First-principles data

Crystal & Space group & System & Functional & Remark & Result \\
\hline
K$_{3}$PS$_{4}$ & I-43m & - & HSE06 & - & theoretical band gap E$_{g}$ 3.89 eV \\
Hg$_{2}$AgAlTe$_{4}$ & I-42m & - & PBEsol & - & second-order elastic constant C$_{44}$ 22.36 GPa; isotropic Poisson ratio (VRH) 0.345; longitudinal sound speed in the polycrystalline material 3.143 km/s; transverse acoustic velocity v$_{T}$ in polycrystalline form 1.530 km/s; Debye temperature (elastic) 160.9 K \\
Sc4HfTiIr6 & C2/m & +0.5% biaxial strain in the (100) plane & PBEsol & - & theoretical band gap E$_{g}$ 0.00 eV \\
ordered CdPbS$_{0.5}$Se$_{1.5}$ & P3m1 & - & HSE06 & without LO-TO splitting & highest phonon wavenumber at q = 0 (without LO–TO splitting) 210 cm^-1 \\
As$_{2}$Te$_{5}$ & C2/m & - & r²SCAN+D3(BJ) & - & formation energy per atom 0.05 eV/atom \\
ordered Hf$_{0.5}$Ti$_{0.5}$Cu$_{2}$In & P4/mmm & - & HSE06 & - & second-order elastic constant C$_{33}$ 166.8 GPa; second-order elastic constant C$_{44}$ 89.09 GPa; isotropic Poisson ratio (VRH) 0.289; longitudinal sound speed in the polycrystalline material 4.713 km/s; transverse acoustic velocity v$_{T}$ in polycrystalline form 2.569 km/s; Debye temperature (elastic) 340.8 K \\
AlB$_{2}$N$_{2}$P & I-4m2 & - & vdW-DF2 & without LO-TO splitting & highest phonon wavenumber at q = 0 (without LO–TO splitting) 905 cm^-1 \\
Ca2CuZnO4 & P4/mmm & - & HSE06 & - & formation energy per atom -1.74 eV/atom \\